Simulation summary

Q: What does r2SCAN meta-GGA give for B on the Si site (B_Si) in zirconium silicate (ZrSiO4) (I4_1/amd)?
A: The QTAIM charge of the B atom with the defect in the +1 charge state is 2.44 e and the QTAIM charge of the B atom with the defect in the -1 charge state is 2.43 e.